Q: What does r2SCAN on HSE06 geometries give for the complex formed by a Lu substitutional on Hf and a Ta substitutional on Hf in m-HfO₂ (charge -1, spin 1/2, about C1 symmetry, nucleus: Hf with 7 O at 2.01 to 2.27 Å, 3.39 Å from the atom with the most spin) (remark: hardly checked against measurements for such a metal; the isotropic part lacks core polarization)?
A: The A_iso(¹⁷⁷Hf) is 2.58 MHz and the dipolar ¹⁷⁷Hf hyperfine coupling constant T (A∥ = a_iso + 2T) is 0.58 MHz.